Computed values

Ag5Cu [Amm2], (010) surface, 8.4 Å film
functional: MEAM (force field)
γ_surf: 0.92 J/m^2